First-principles data

Formula	Space group	Theory	Bulk modulus [GPa]
NaCaSbCl6	P312	MACE-MPA-0+D3(BJ) (machine-learned potential)	21